We ran rev-vdW-DF2//r2SCAN+rVV10 on the etch step (*N)2(*NH)Si(NH2) + HF(g) + H2O(g) → (*N)(*NH)SiF(NH2) + *NH + H2O(g) (HF breaking the Si-N back bond (to *N), with H2O as the proton's relay) on β-Si$_3$N$_4$(0001) terminated with 6.0 NH$_2$/nm² and 6.0 NH/nm² (1.50 nm² surface cell) (remark: not checked against measurements) and found that its total binding energy of the two co-adsorbed molecules before reaction (negative if bound) is -1.36 eV, its reaction energy at infinite separation of both reactants and products is 0.77 eV, its lowest reaction energy found among the sites, separated reactants to separated products is -0.27 eV and its E(adsorbed products) − E(separated reactants) is 0.24 eV.

When the etch step (*CH2)Si(CH3)3 + HF(g) + H2O(g) → *CH3 + H2O(g) + SiF(CH3)3(g) (HF breaking the last Si-C back bond, with H2O as the proton's relay) on (101) surface of α-cristobalite SiO$_2$ with a single-silanol density of 4.9 nm⁻² (1.63 nm² surface cell) is calculated with HSE06-D3(BJ)//r2SCAN+rVV10 with a CCSD(T) cluster correction (remark: not checked against measurements), the total binding energy of the two coadsorbed reactants relative to the free molecules and surface (negative if bound) is -1.26 eV, the energy of reaction for infinitely separated reactants and products is -1.23 eV, the final-state energy relative to the separated reactants (products still adsorbed) is -2.00 eV and the E(both gaseous products desorbed) − E(both adsorbed) is 0.77 eV.